Task: estimate the r²SCAN result for Mo (bcc) sigma-5 (310)[001] symmetric tilt boundary containing Ru (substituted for the most compressed Mo atom, one solute atom per 0.78 nm² of grain boundary) (remark: this method missed its lab check).
Answer: segregation energy from a substitutional site in bulk Mo (negative if bound) -0.05 eV